formula; symmetry; case; method; remark; enthalpy of formation [eV per atom]; experiment
CaAu2Se2; P-3m1; -; r2SCAN+D3(BJ); doubtful: it includes the strain energy of another functional's geometry; -0.73; -
Cd7 Se6 Te1; C2/m; -; r2SCAN; -; -0.60; -
Sc2W; I4/mmm; -; AM05; doubtful: it includes the strain energy of another functional's geometry; 0.34; -
LiLa2RuO6; C2/m; -; PBEsol; -; -2.55; -
B4 Mo1 W1; R-3m; R-3m-ordered, unlike-pair fraction 14%; PET-OMat-S (machine-learned potential); -; -0.39; -
Ba2 Ni1 P2; I4/mmm; -; PET-OMat-S (machine-learned potential); -; -0.66; -
AlPO4; P21; -; PBEsol; -; -2.73; AlPO4 (phase not stated): formation enthalpy -1733.8 kJ/mol (single crystal, 298 K)
Ni2Ge; Pnma; -; MS1; doubtful: it includes the strain energy of another functional's geometry; -0.33; formation enthalpy -26.3 kcal/mol (298 K)
Au1 Cu3 Pd1; C2/c; -; PET-MAD-S 1.6 (machine-learned potential); -; -0.10; -
Co7 Ge1; Fm-3m; -; BEEF-vdW; -; 0.01; -
CaPt3B; P4mm; -; PET-OMat-S (machine-learned potential); -; -0.71; -
Mo2 V1; P-3m1; -; WC; doubtful: it includes the strain energy of another functional's geometry; -0.11; -
Cu2 La1 Lu1 O6; R32; -; r2SCAN; -; -2.22; -
Fe6 Ge1 Mn1; P4/mmm; -; PBEsol; -; -0.04; -
Al1 Cu5; P2/m; -; PBEsol; -; -0.09; -
Cd2 Se3 Sn1; P-3m1; -; r2SCAN; -; -0.57; -
Ag4 Co1 Cu5; P3m1; -; MS-PBEl; doubtful: it includes the strain energy of another functional's geometry; 0.16; -
Ba1 Li2 Si1; P63/mmc; -; LDA; doubtful: it includes the strain energy of another functional's geometry; -0.28; -
Al6 As4 N1 P1; Pm; -; r2SCAN; -; -0.66; -
Ba3 Nb2 O9 Ti1; P-3m1; -; PBEsol; -; -3.07; -
Al3 B2 Sb5; I-4m2; -; PET-OMat-S (machine-learned potential); -; 0.20; -
AuAg; P21/m; -; SCAN+rVV10; -; -0.09; Ag0.5Au0.5 (alloy, Fm-3m): formation enthalpy -0.95 kcal/mol, or -0.0412 eV/atom (solid solution)
Hf1 Li4 Sc5; P4/mmm; -; HSE06; -; 0.19; -
As1 Ba2 Pd6 Si1; R-3m; -; optB86b-vdW; doubtful: it includes the strain energy of another functional's geometry; -0.67; -
VPO5 (vanadyl phosphate); P4/nmm; initial structure: P4/nmm; BEEF-vdW; -; -2.26; VPO5 (phase not stated): formation enthalpy -2.4556 eV/atom (298 K)
W2VTe4Se2; P3m1; -; r2SCAN+rVV10; -; -0.31; -
Nb1 W1 Zr10; P-1; -; OFR2; doubtful: it includes the strain energy of another functional's geometry; 0.07; -
Ca2N2I; C2/c; -; PBEsol; -; -1.12; -
Mo1 O12 Y6; R-3; -; PBEsol; -; -3.36; -
Ge3 In1 Ir4 Y2; P-4m2; -; HSE06; -; -0.82; -
C4 Nb2 Ta1 Ti1; P3m1; -; vdW-DF3-opt2; -; -0.23; -
Au2 Cs3 I1; C2/c; -; r2SCAN; -; -0.83; -